First-principles data

Calculations on Fe76P24 amorphous alloy (at.%) with DFT-r2SCAN (remark: a learned potential made the glass) yield a mass density (ρ) of 7.036 g/cm^3, a mean coordination number (MCN) of 12.1, an average bond length of 2.558 angstrom and a formation energy per atom (E_form) of -0.143 eV atom⁻¹. Calculations on a-Ge32Si10P14Te44 (at.%) with r2SCAN+rVV10 (remark: a learned potential made the glass) yield a mass density (ρ) of 4.922 g/cm^3, an E-modulus of 29.7 GPa, a mean coordination number (MCN) of 2.99, an average bond length of 2.595 angstrom and a formation energy per atom (E_form) of 0.0466 eV atom⁻¹. With DFT-r2SCAN, we obtain for Fe62Ni21P10C7 amorphous alloy (at.%) (remark: a learned potential made the glass) a mass density (ρ) of 7.477 g/cm^3, a mean coordination number (MCN) of 12.1, an average bond length of 2.526 angstrom and a formation energy per atom (E_form) of 0.0200 eV atom⁻¹. Calculations on amorphous Co85Nb15 with DFT-r2SCAN (remark: a learned potential made the glass) yield a mass density (ρ) of 8.918 g/cm^3, a mean coordination number (MCN) of 12.6, an average bond length of 2.575 angstrom and a formation energy per atom (E_form) of 0.0811 eV atom⁻¹. With r2SCAN with HSE06's shift, we obtain for a-As10Sb48Te27Se15 (at.%) (remark: a learned potential made the glass) a RI at 1550 nm of 4.956. Calculations on a-Al0.56La0.3Hf0.14O1.28N0.19 with r2SCAN+rVV10 (remark: a learned potential made the glass) yield a mass density (ρ) of 5.251 g/cm^3, an E-modulus of 112 GPa, an average cation CN of 5.21, an average bond length of 2.130 angstrom and a formation energy per atom (E_form) of -3.19 eV atom⁻¹. Calculations on a-Ge30Si12As28Se30 (at.%) with DFT-r2SCAN (remark: a learned potential made the glass) yield a zero-frequency dielectric constant of 15.9. Calculations on amorphous Zn33Sn27Mg21Ge19 oxide with DFT-r2SCAN (remark: a learned potential made the glass) yield a zero-frequency dielectric constant of 12.9.